| crystal | space group | system | method | remark | result |
|---|---|---|---|---|---|
| KAg$_3$TeSe | P-1 | wavelength: 780, thickness: 2000, diameter: 20, bias: 3, gap: HSE06, bands: semilocal, electron mobility: 600 | a device simulation on DFT inputs | with an input set by hand | photodiode electron mobility μ$_n$ 600.0 cm²/(V s) |
| As2S2O9 | P21/c | - | AMSET (on r2SCAN's bands) | - | photodiode electron mobility μ$_n$ 1.6 cm²/(V s); mobility μ$_p$ of holes in the photodiode material 0.6 cm²/(V s) |
| wurtz-stannite Cu$_2$HgSiS$_4$ | - | - | AMSET (on HSE06's bands) | - | photodiode electron mobility μ$_n$ 131.9 cm²/(V s); mobility μ$_p$ of holes in the photodiode material 16.0 cm²/(V s) |
| pyrite-type GeO$_2$ | - | - | AMSET (on r2SCAN's bands) | - | photodiode electron mobility μ$_n$ 554.2 cm²/(V s); mobility μ$_p$ of holes in the photodiode material 10.8 cm²/(V s) |
| InGeSe | R-3m | - | AMSET (on r2SCAN's bands) | - | photodiode electron mobility μ$_n$ 2622.7 cm²/(V s); mobility μ$_p$ of holes in the photodiode material 343.1 cm²/(V s) |
| GaGeO3 | Cc | wavelength: 193, thickness: 2000, diameter: 50, bias: 3, gap: HSE06, bands: semilocal | AMSET (on r2SCAN's bands) | - | photodiode electron mobility μ$_n$ 5.3 cm²/(V s); mobility μ$_p$ of holes in the photodiode material 1.2 cm²/(V s) |
| K$_5$Te$_3$ | I4/m | - | AMSET (on HSE06's bands) | - | photodiode electron mobility μ$_n$ 17.6 cm²/(V s); mobility μ$_p$ of holes in the photodiode material 0.4 cm²/(V s) |
| HgCd$_2$Te$_3$ | Imm2 | - | AMSET (on HSE06's bands) | - | photodiode electron mobility μ$_n$ 839.9 cm²/(V s); mobility μ$_p$ of holes in the photodiode material 55.8 cm²/(V s) |
| monoclinic ScOF | - | - | AMSET (on r2SCAN's bands) | - | photodiode electron mobility μ$_n$ 5.9 cm²/(V s); mobility μ$_p$ of holes in the photodiode material 12.1 cm²/(V s) |
| Cs2Se | Pnma | wavelength: 230, thickness: 2000, diameter: 80, bias: 5, gap: HSE06, bands: semilocal | AMSET (on r2SCAN's bands) | - | photodiode electron mobility μ$_n$ 24.0 cm²/(V s); mobility μ$_p$ of holes in the photodiode material 1.3 cm²/(V s) |
| FeSbSe | P2$_1$/c | - | AMSET (on r2SCAN's bands) | - | photodiode electron mobility μ$_n$ 11.6 cm²/(V s); mobility μ$_p$ of holes in the photodiode material 51.0 cm²/(V s) |
| RbReO$_4$ | I4$_1$/a | - | AMSET (on r2SCAN's bands) | - | photodiode electron mobility μ$_n$ 0.8 cm²/(V s); mobility μ$_p$ of holes in the photodiode material 0.2 cm²/(V s) |
| Cs$_3$Bi | Fm-3m | - | AMSET (on HSE06's bands) | - | photodiode electron mobility μ$_n$ 108.5 cm²/(V s); mobility μ$_p$ of holes in the photodiode material 11.2 cm²/(V s) |
| ordered Cd$_{0.2}$Zn$_{0.8}$Se | I-4m2 | wavelength: 580, thickness: 500, diameter: 5, bias: 0, gap: G0W0, bands: semilocal | AMSET (on r2SCAN's bands) | - | photodiode electron mobility μ$_n$ 458.0 cm²/(V s); mobility μ$_p$ of holes in the photodiode material 29.8 cm²/(V s) |
| α-B$_6$O | - | wavelength: 248, thickness: 2000, diameter: 50, bias: 3, gap: G0W0, bands: semilocal | AMSET (on r2SCAN's bands) | - | photodiode electron mobility μ$_n$ 8582.6 cm²/(V s); mobility μ$_p$ of holes in the photodiode material 3496.4 cm²/(V s) |
| α-Zn$_3$V$_2$O$_8$ | - | - | AMSET (on r2SCAN's bands) | - | photodiode electron mobility μ$_n$ 3.5 cm²/(V s); mobility μ$_p$ of holes in the photodiode material 6.8 cm²/(V s) |